Sc₃Ru₃BP₂ (P-62m) was studied in r²SCAN, where its volume equals 14.1 Å³/atom.